Computed values

LC-ωPBE-D3(BJ)/SMD//B3LYP-D4 gives the aqueous cleavage of the Si-O bond of SiF3-OSi(OH)3 (a cluster model of SiO2) by water (helped by H2SO4) (3 further explicit waters, etchant at 1 mol/L, its parts already together, associative path) (remark: this method missed its lab check; the vibrations don't confirm a saddle) a ΔG(isolated reactants → Si–O cleavage TS4) at 25 °C of 46.7 kJ mol⁻¹.